r2SCAN run on AlYSi (space group P-6m2) finished: ρ(300 K) for 8 nm × 8 nm wire from r2SCAN = 92.7 μΩ cm
r2SCAN run on Be2Th3Si3H (space group P-62m) finished: ρ(300 K) for 8 nm × 8 nm wire from r2SCAN = 88.4 μΩ cm
r2SCAN run on eta-Ti3N2 (space group R-3m) finished: ρ(300 K) for 8 nm × 8 nm wire from r2SCAN = 49.3 μΩ cm
r2SCAN run on AlLa3Cl3 (space group Pm-3m) finished: ρ(300 K) for 8 nm × 8 nm wire from r2SCAN = 87.3 μΩ cm
r2SCAN run on Pd2MgNa (space group P4/mmm) finished: ρ(300 K) for 8 nm × 8 nm wire from r2SCAN = 16.6 μΩ cm
r2SCAN run on Al2Ti5C3 MAX phase finished: ρ(300 K) for 8 nm × 8 nm wire from r2SCAN = 20.6 μΩ cm
r2SCAN run on LiNi2Ge2 (space group P-3m1) finished: ρ(300 K) for 8 nm × 8 nm wire from r2SCAN = 20.0 μΩ cm
r2SCAN run on Rh2IrZnAl2 (space group P-3m1) finished: ρ(300 K) for 8 nm × 8 nm wire from r2SCAN = 18.3 μΩ cm
r2SCAN run on ThCr2Si2-type SrCo2Si2 (space group I4/mmm) finished: ρ(300 K) for 8 nm × 8 nm wire from r2SCAN = 24.6 μΩ cm
r2SCAN run on Ag2Mg2Ba (space group I4/mmm) finished: ρ(300 K) for 8 nm × 8 nm wire from r2SCAN = 25.0 μΩ cm
r2SCAN run on Ni2CaP2 (space group I4/mmm) finished: ρ(300 K) for 8 nm × 8 nm wire from r2SCAN = 20.4 μΩ cm
r2SCAN run on Y2ON (space group R-3m) finished: ρ(300 K) for 8 nm × 8 nm wire from r2SCAN = 29.5 μΩ cm
r2SCAN run on Cu4SrP3 (space group P4/mmm) finished: ρ(300 K) for 8 nm × 8 nm wire from r2SCAN = 40.6 μΩ cm
r2SCAN run on Cu2La2I (space group P6_3/mmc) finished: ρ(300 K) for 8 nm × 8 nm wire from r2SCAN = 75.9 μΩ cm
r2SCAN run on ThTl3 (space group Pm-3m) finished: ρ(300 K) for 8 nm × 8 nm wire from r2SCAN = 25.5 μΩ cm
r2SCAN run on TlCa2N (space group Cmcm) finished: ρ(300 K) for 8 nm × 8 nm wire from r2SCAN = 69.6 μΩ cm
r2SCAN run on IrSr2H4 (space group I4/mmm) finished: ρ(300 K) for 8 nm × 8 nm wire from r2SCAN = 52.6 μΩ cm
r2SCAN run on MgAg2Zn (space group Fm-3m) finished: ρ(300 K) for 8 nm × 8 nm wire from r2SCAN = 14.6 μΩ cm
r2SCAN run on ThYP2 (space group R-3m) finished: ρ(300 K) for 8 nm × 8 nm wire from r2SCAN = 36.1 μΩ cm
r2SCAN run on PdNiCaP2 (space group I-4m2) finished: ρ(300 K) for 8 nm × 8 nm wire from r2SCAN = 21.1 μΩ cm
r2SCAN run on SnRh2Li (space group Fm-3m) finished: ρ(300 K) for 8 nm × 8 nm wire from r2SCAN = 19.5 μΩ cm
r2SCAN run on ThPbTe (space group I4/mmm) finished: ρ(300 K) for 8 nm × 8 nm wire from r2SCAN = 31.5 μΩ cm
r2SCAN run on Sc4CS3 (space group Cmmm) finished: ρ(300 K) for 8 nm × 8 nm wire from r2SCAN = 45.2 μΩ cm, phonon-limited resistivity–density product at 300 K = 96.1 μΩ cm g/cm³
r2SCAN run on Mg2Pt4Si (space group P4/mmm) finished: ρ(300 K) for 8 nm × 8 nm wire from r2SCAN = 16.1 μΩ cm
r2SCAN run on Sc2AsSe (space group R-3m) finished: ρ(300 K) for 8 nm × 8 nm wire from r2SCAN = 36.3 μΩ cm, phonon-limited resistivity–density product at 300 K = 93.7 μΩ cm g/cm³
r2SCAN run on LaRh3C (space group Pm-3m) finished: ρ(300 K) for 8 nm × 8 nm wire from r2SCAN = 107.7 μΩ cm
r2SCAN run on ZnPt2Li (space group P4/mmm) finished: ρ(300 K) for 8 nm × 8 nm wire from r2SCAN = 17.9 μΩ cm
r2SCAN run on In3Mg4N (space group P-3m1) finished: ρ(300 K) for 8 nm × 8 nm wire from r2SCAN = 21.7 μΩ cm
r2SCAN run on AgPd3Li2 (space group P-3m1) finished: ρ(300 K) for 8 nm × 8 nm wire from r2SCAN = 7.9 μΩ cm
r2SCAN run on ZrSiTe (space group P4/nmm) finished: ρ(300 K) for 8 nm × 8 nm wire from r2SCAN = 34.9 μΩ cm
r2SCAN run on InZnMg2 (space group P4/mmm) finished: ρ(300 K) for 8 nm × 8 nm wire from r2SCAN = 15.0 μΩ cm
r2SCAN run on Y3P2Se (space group Immm) finished: ρ(300 K) for 8 nm × 8 nm wire from r2SCAN = 31.0 μΩ cm, phonon-limited resistivity–density product at 300 K = 76.2 μΩ cm g/cm³